First-principles data

formula	case	functional	remark	standard-state reduction potential referenced to SHE [V]
aqueous half-reaction [Sn(OH)(H2O)5]³⁺ + 2 e⁻ ⇌ [Sn(OH)(H2O)3]⁺ + 2 H2O	-	r2SCAN-D4/SMD//B3LYP-D4 with 12 explicit outer waters	the method's mean absolute error on like measurements is 0.30 V	0.16
the aqueous half-reaction [RuO2F2(OH)]⁻ + H2O + 2 H⁺ + 2 e⁻ ⇌ [RuF2(OH)3(H2O)]⁻	-	LC-ωPBE-D3(BJ)/SMD//B3LYP-D4 with no outer waters	the same calculation in ωB97M-V/SMD missed its lab check; the method's mean absolute error on like measurements is 0.44 V	1.23
aqueous half-reaction [VOF2(HF)2(H2O)]⁺ + e⁻ ⇌ [VF4(H2O)2]	-	PBE0-D3(BJ)/SMD//B3LYP-D4 with no outer waters and a literature proton hydration energy	the same calculation in ωB97M-V/SMD missed its lab check; the method's mean absolute error on like measurements is 0.38 V	2.81
the aqueous half-reaction [Sn(OH)3(H2O)3]⁺ + 2 e⁻ ⇌ [Sn(OH)3]⁻ + 3 H2O	-	ωB97M-V/SMD//B3LYP-D4 with 12 explicit outer waters	the method's mean absolute error on like measurements is 0.19 V; a structure keeps a stray imaginary mode	-0.28
aqueous half-reaction [VOF3(OH)(H2O)]⁻ + H⁺ + e⁻ ⇌ [VOF3(H2O)]⁻ + H2O	-	r2SCAN-D4/SMD//B3LYP-D4 with no outer waters	the same calculation in ωB97M-V/SMD missed its lab check; the method's mean absolute error on like measurements is 0.26 V	0.39
aqueous half-reaction [Cu(SO4)(H2O)5] + e⁻ ⇌ [Cu(SO4)(H2O)3]⁻ + 2 H2O	ligand, in any protonation state: sulfate	PBE0-D3(BJ)/SMD//B3LYP-D4 with no outer waters and a literature proton hydration energy	the same calculation in ωB97M-V/SMD missed its lab check; the method's mean absolute error on like measurements is 0.38 V	0.23
aqueous half-reaction [MoO(OH)(H2O)4]²⁺ + e⁻ ⇌ [Mo(OH)3(H2O)3]⁺	-	PBE0-D3(BJ)/SMD//B3LYP-D4 with 12 explicit outer waters	the method's mean absolute error on like measurements is 0.19 V	0.01
aqueous half-reaction [Cu(C4H4NO2)(H2O)4]⁺ + e⁻ ⇌ [Cu(C4H4NO2)(H2O)] + 3 H2O	ligand, in any protonation state: succinimidate	ωB97M-V/C-PCM//B3LYP-D4 with no outer waters and a literature proton hydration energy	the same calculation in ωB97M-V/SMD missed its lab check	0.65
aqueous half-reaction [VOF2(OH)(H2O)2] + e⁻ ⇌ [VOF2(OH)(H2O)]⁻ + H2O	-	ωB97M-V/SMD//B3LYP-D4 with 12 explicit outer waters	the method's mean absolute error on like measurements is 0.19 V; a species may have a lower form	1.10
the aqueous half-reaction [Ni(OH)3(H2O)3] + H⁺ + e⁻ ⇌ [Ni(OH)2(H2O)4]	-	PBE0-D3(BJ)/SMD//B3LYP-D4 with 12 explicit outer waters	the method's mean absolute error on like measurements is 0.19 V	2.06
the aqueous half-reaction [CrO2F(OH)] + 2 H2O + 3 H⁺ + 3 e⁻ ⇌ [CrF(OH)2(H2O)3]	-	ωB97M-V/SMD//B3LYP-D4 with no outer waters	this method missed its lab check; the method's mean absolute error on like measurements is 0.49 V	1.50
aqueous half-reaction [VOCl2(OH)(H2O)2] + e⁻ ⇌ [VOCl2(OH)(H2O)]⁻ + H2O	-	PBE0-D3(BJ)/SMD//B3LYP-D4 with 12 explicit outer waters	the method's mean absolute error on like measurements is 0.19 V; a species may have a lower form	1.17
aqueous half-reaction [MoO2F3(OH)]²⁻ + H⁺ + e⁻ ⇌ [MoOF3(OH)2]²⁻	-	PBE0-D3(BJ)/SMD//B3LYP-D4 with 12 explicit outer waters	the method's mean absolute error on like measurements is 0.19 V	0.20
the aqueous half-reaction [RuF2(OH)3(H2O)]⁻ + e⁻ ⇌ [RuF2(OH)3(H2O)]²⁻	-	ωB97M-V/SMD//B3LYP-D4 with no outer waters and a literature proton hydration energy	this method missed its lab check; the method's mean absolute error on like measurements is 0.49 V	-0.11
cathodic half-reaction converting [MnF2(H2O)4]⁺ to neutral [MnF2(H2O)4] in aqueous media	-	r2SCAN-D4/SMD//B3LYP-D4 with 12 explicit outer waters	the method's mean absolute error on like measurements is 0.30 V	0.51
aqueous half-reaction [Cu(C4H4O6)(H2O)3] + e⁻ ⇌ [Cu(C4H4O6)(H2O)2]⁻ + H2O	ligand, in any protonation state: L-tartrate	r2SCAN-D4/SMD//B3LYP-D4 with no outer waters and a literature proton hydration energy	the same calculation in ωB97M-V/SMD missed its lab check; the method's mean absolute error on like measurements is 0.26 V	-0.18